Calculated properties

We ran DFT (r2SCAN) on monoclinic BaPbBiSbO6 (P21) and found that its formation energy is -1.81 eV/atom. We ran DFT (r2SCAN) on a v_O[0] center in triclinic Cu2WMoO8 (P-1) (O-rich) and found that its formation energy is 2.53 eV. When α-ZnAl2S4 is calculated with hybrid DFT (HSE06), the calculated band gap is 3.43 eV. Experiment gives it a band gap of 3.42 eV (spinel). When hexagonal Cs3Gd2I9 (P63/mmc) is calculated with r2SCAN+rVV10, the formation energy is -1.71 eV/atom. We ran r2SCAN+rVV10 on monoclinic Mg2ScSbN4 (P2/c) and found that its bulk modulus is 179 GPa. We ran hybrid DFT (HSE06) on WTeS (Pnnm) and found that its calculated least direct gap is 1.42 eV and its calculated band gap with spin-orbit coupling is 1.02 eV. We ran r2SCAN+rVV10 on orthorhombic KNd12Co12Si12 (Cmmm) and found that its mean surface energy of the equilibrium shape is 0.50 J/m², its share of the equilibrium shape on its main form of face is 77 %, its flatness of the equilibrium shape is 6.22, its elongation of the equilibrium shape is 1.03, its sphericity of the equilibrium shape is 0.55 and its formation energy of a 5 nm particle is -0.457 eV per atom. We ran r2SCAN+U on monoclinic Ba4CuTi3O12 (C2/m) (remark: the magnetic order is undecided) and found that its largest atomic moment is 0.42 μB, its magnetisation is 0.04 T and its lead of parallel spins over the best other order is 0.0 meV per magnetic atom. When triclinic MnAl5F18 (P-1) is calculated with r2SCAN0, the density is 3.19 g/cm³ and the energy above competing phases is 25 meV/atom. We ran DFT (PBEsol) on trigonal Ca3Hf6N8 (P-3m1) and found that its formation energy is -1.68 eV/atom. When MgNb2O4 (Pnnm) is calculated with DFT (r2SCAN), the shear modulus is 123 GPa and the Young's modulus is 301 GPa. We ran DFT (r2SCAN) on an orthorhombic ThMo2O8(0 0 1) slab (P212121) and found that its ionization potential is 7.89 eV.